Calculations on an isolated slab with 6 metal-atom layers built from bulk ferroelectric Pca21 Hf₀.₅Zr₀.₅O₂ in the (001) orientation (polar axis c, Hf and Zr in alternate planes, 1×2 cell, with 2 × (OH⁻ added on the positive face and H⁺ added on the negative face), doped with 1 Ta for Hf and 1 N for O per 53 Å² cell, dopants in the outermost cation layer at the polarization's negative face) with one-shot HSE06 on r2SCAN+rVV10 orbitals and geometries (remark: not checked against measurements) yield a dissolution energy of monoclinic TaON in the host, releasing monoclinic HfO₂ of -0.554 eV per Ta.

With one-shot HSE06 on r2SCAN+rVV10 orbitals and geometries, we obtain for a freestanding rutile-type TiO₂ (P42/mnm) nanosheet with (110) faces and a thickness of 6 cation layers (2×1 surface cell, unpassivated surfaces, 1 Ta_Ti and 1 N_O co-doping per 38 Å² supercell, dopants in the next-to-outermost cation layer) (remark: not checked against measurements) a solution energy (taking up monoclinic TaON and giving off rutile TiO2) of 0.517 eV per Ta.